We ran r²SCAN on Zr3SnN [Cmcm] and found that its Fermi-level density of states g(EF) in the presence of SOC is 0.39 per eV per atom.
When La2SbS [P-3m1] is calculated with r²SCAN+rVV10, the computed band gap is 0.0 eV.